First-principles data

According to PBEsol ΔSCF on r²SCAN geometries, the complex formed by arsenic-site nitrogen and a gallium-on-arsenic antisite defect in GaAs (charge -2, atom: As with 4 Ga at 2.42 to 2.57 Å, 3.9 Å from the defect) (remark: such values missed their lab check; one k-point can split like atoms by about 0.3 eV) has an As 3d BE shift vs. pristine crystal of -0.58 eV.